{"formula": "Be1 O9 Si4", "sg": "C2, No. 5", "xc": "a search for surface states (r2SCAN)", "remark": "may differ on a face or cut of like energy", "calculated semilocal surface band gap [eV]": 3.82}
{"formula": "Be1 Cd1 Se2", "sg": "Pna21, No. 33", "xc": "a search for surface states (r2SCAN+rVV10)", "remark": "may differ on a face or cut of like energy", "calculated semilocal surface band gap [eV]": 2.38}